{"compound": "a free-standing (100) film of 6 cation layers cut from monoclinic (P21/c) HfO2", "system": "with 2 NH3 taken up on each face per 27 Å² cell", "method": "r2SCAN+rVV10", "remark": "not checked against measurements", "eff. coordination no., cation layer 1 from the surface, avg. of both faces": 6.6, "eff. coordination no., cation layer 2 from the surface, avg. of both faces": 6.8, "eff. coordination no., cation layer 3 from the surface, avg. of both faces": 6.8}
{"compound": "freestanding Hf₀.₅Zr₀.₅O₂ membrane with (001) faces and 6 cation layers, derived from the tetragonal P42/nmc polymorph", "system": "orientation referred to a 3.6 Å × 3.6 Å × 5.2 Å cell, cation planes alternately Hf and Zr, 2 surface O per 26 Å² on each face replaced with 2 F apiece", "method": "r2SCAN+rVV10", "remark": "not checked against measurements; the film left that phase as it relaxed, and what it became depends on the search", "eff. coordination no., cation layer 1 from the surface, avg. of both faces": 7.6, "eff. coordination no., cation layer 2 from the surface, avg. of both faces": 6.8, "eff. coordination no., cation layer 3 from the surface, avg. of both faces": 7.2}